Q: What does DFT (PBE) give for the (11-20) Mg2Sn2As3 surface (R3m, rhombohedral) (4.0-Å-thick slab)?
A: The E_surf is 0.3 J/m².

Q: What does DFT (PBEsol) give for the (100) surface of Ca2CuO2Cl2 (I4/mmm) (5.7 Å film)?
A: The E_surf is 0.9 J/m².

Q: What does PW91 give for the (110) β-HgS surface (F-43m, cubic) (10.4-Å-thick slab) (remark: doubtful: it includes the strain energy of another functional's geometry)?
A: The E_surf is 0.2 J/m².

Q: What does DFT (LDA) give for the (110) surface of anatase HfO2 (I41/amd) (4.2 Å film) (remark: doubtful: it includes the strain energy of another functional's geometry)?
A: The E_surf is 2.1 J/m².

Q: What does SevenNet-0 (machine-learned potential) give for the (110) CsCl-type CoFe surface (11.9-Å-thick slab)?
A: The E_surf is 2.0 J/m².

Q: What does PET-OMat-S (machine-learned potential) give for the (11-20) Mg2AsI surface (P3m1, trigonal) (4.1-Å-thick slab)?
A: The E_surf is 0.3 J/m².

Task: estimate the CHGNet 0.3.0 (machine-learned potential) result for the (11-20) MgCdTe2 surface (P3m1, trigonal) (6.9-Å-thick slab).
Answer: E_surf 0.1 J/m²

Q: What does SevenNet-0 (machine-learned potential) give for the (10-10) RhCo2 surface (P-3m1, trigonal) (6.8-Å-thick slab)?
A: The E_surf is 2.3 J/m².

Q: What does DFT (PBEsol) give for the (110) ScTaRuFe surface (P4mm, tetragonal) (8.7-Å-thick slab)?
A: The E_surf is 2.5 J/m².

Q: What does vdW-DF-cx give for the (100) PtPdSi surface (I-4m2, tetragonal) (6.0-Å-thick slab) (remark: doubtful: it includes the strain energy of another functional's geometry)?
A: The E_surf is 1.7 J/m².

Task: estimate the DFT (PBE) result for the (100) Pd2GeSi surface (Pmn21, orthorhombic) (6.9-Å-thick slab).
Answer: E_surf 1.1 J/m²

Task: estimate the PW91 result for the (001) surface of ZrPtSi (Pnma) (7.6 Å film) (remark: doubtful: it includes the strain energy of another functional's geometry).
Answer: E_surf 2.4 J/m²

Measurements on MgO (Fm-3m) find a surface energy of 1.2 J/m² (298 K).
Q: What does DFT (PBEsol) give for the (10-10) surface of wurtzite MgO (P63mc) (5.7 Å film)?
A: The E_surf is 1.3 J/m².

When ZrO2 (tetragonal, P42/nmc) is measured, the mean surface energy is 0.9 J/m² (powder, nanostructure, surface enthalpy, nanocrystalline, area from XRD crystallite size, oxide melt solution calorimetry).
Q: What does DFT (PBEsol) give for the (100) tetragonal ZrO2 surface (9.0-Å-thick slab)?
A: The E_surf is 1.5 J/m².

Task: estimate the PBE+D3(BJ) result for the (11-20) Ga2TeSe surface (R-3m, rhombohedral) (7.9-Å-thick slab) (remark: doubtful: it includes the strain energy of another functional's geometry).
Answer: E_surf 0.5 J/m²

Task: estimate the DFT (PBE) result for the (110) Ba2InBi surface (Amm2, orthorhombic) (5.4-Å-thick slab).
Answer: E_surf 0.4 J/m²

Q: What does DFT (PBE) give for the (10-10) Ga3ScAl2N6 surface (P31m, trigonal) (9.8-Å-thick slab)?
A: The E_surf is 1.9 J/m².

Q: What does DFT (PBEsol) give for the (11-20) LiNbO2 surface (P63/mmc, hexagonal) (7.2-Å-thick slab)?
A: The E_surf is 2.4 J/m².

Task: estimate the DFT (PBE) result for the (100) surface of FeCoNi (Imm2) (3.7 Å film).
Answer: E_surf 2.3 J/m²

Task: estimate the DFT (PBEsol) result for the (110) thortveitite-type In2Ge2O7 surface (C2/m, monoclinic) (16.0-Å-thick slab) (remark: doubtful: it includes the strain energy of another functional's geometry).
Answer: E_surf 1.0 J/m²

Experimentally, Pb (fcc, Fm-3m) has a mean surface energy of 0.56 J/m².
Q: What does DFT (PBE) give for the (0001) surface of hcp Pb (P63/mmc) (17.9 Å film)?
A: The E_surf is 0.3 J/m².

Q: What does DFT (r2SCAN) give for the (001) TiNiSi2 surface (Pmmn, orthorhombic) (9.7-Å-thick slab) (remark: doubtful: it includes the strain energy of another functional's geometry)?
A: The E_surf is 1.2 J/m².

Task: estimate the SevenNet-l3i5 (machine-learned potential) result for the (010) TaWGeSi3 surface (Amm2, orthorhombic) (9.2-Å-thick slab).
Answer: E_surf 1.3 J/m²

Task: estimate the DFT (PBE) result for the (110) surface of SnPb2S3 (I4/mmm) (6.0 Å film).
Answer: E_surf 0.1 J/m²

Task: estimate the SevenNet-0 (machine-learned potential) result for the (100) PtNiGeSi surface (Pmn21, orthorhombic) (7.1-Å-thick slab).
Answer: E_surf 1.0 J/m²

Q: What does DFT (PBE) give for the (010) AuCuSn2 surface (Imm2, orthorhombic) (5.2-Å-thick slab) (remark: doubtful: it includes the strain energy of another functional's geometry)?
A: The E_surf is 0.8 J/m².

Task: estimate the DFT (LDA) result for the (11-20) Si2CGe surface (R3m, rhombohedral) (10.0-Å-thick slab) (remark: doubtful: the cell, or its vacuum, may be too small for this result).
Answer: E_surf 0.6 J/m²

As measured, Fe (Im-3m) has a mean surface energy of 2.1 J/m² (generally measured just below the melting point).
Task: estimate the AM05 result for the (001) surface of bcc Fe (Im-3m) (9.8 Å film) (remark: doubtful: it includes the strain energy of another functional's geometry).
Answer: E_surf 3.2 J/m²

Task: estimate the DFT (PBEsol) result for the (010) HfTiSi2 surface (Pmc21, orthorhombic) (5.1-Å-thick slab).
Answer: E_surf 2.6 J/m²

Task: estimate the PET-MAD-S 1.6 (machine-learned potential) result for the (100) PtPdSi2 surface (Pmn21, orthorhombic) (5.3-Å-thick slab).
Answer: E_surf 1.5 J/m²

Task: estimate the SevenNet-0 (machine-learned potential) result for the (110) surface of ScInN2 (P4/mmm) (9.1 Å film).
Answer: E_surf 0.8 J/m²

Task: estimate the DFT (PBE) result for the (110) CaB6 surface (Pm-3m, cubic) (14.7-Å-thick slab).
Answer: E_surf 2.9 J/m²